crystal  space group  system  theory  volume [Å³/atom]
ordered In0.2Ga0.2Al0.6As  R3m  +0.75% biaxial strain in the (0001) plane  PET-MAD-S 1.6 (machine-learned potential)  24.2
ordered InSe0.5S0.5  P-3m1  -  PBE+D3(BJ)  27.6
FeCo3PtNi3  Pmm2  +1.2% uniaxial strain along [010]  EAM (force field)  11.4
Na3OI  Pm-3m  -  DFT-PBE  21.3
ordered Hf0.25Zr0.5Ti0.25O2  P2/m  -1% biaxial strain in the (001) plane  PET-OMat-S (machine-learned potential)  12.3
ordered Mg0.4Zn0.6O  Imm2  -0.5% biaxial strain in the (001) plane  rigid-ion Morse (force field)  11.8
HfNbCN  P2/m  -  r2SCAN+D3(BJ)  11.4
molybdenum monoarsenide (MoAs)  P63/mmc  -  PET-MAD-S 1.6 (machine-learned potential)  16.2